PBEsol on r²SCAN geometries predicts that Pt on Au's site in AuAl2 (space group Fm-3m) (remark: not checked against measurements) has a solution energy of Pt relative to bulk Pt and bulk Au of -1.40 eV.
HSE06 on r²SCAN+rVV10 geometries predicts that Si-doped rocksalt Zn0.67Mg0.33O with Si on 4.17% of cation sites and charge-compensating cation vacancies on 4.17% (zero external stress, random alloy modelled by one Zn28Mg16Si2O48 SQS) (remark: this method missed its lab check) has a theoretical energy band gap (counting any defect levels) of 3.72 eV.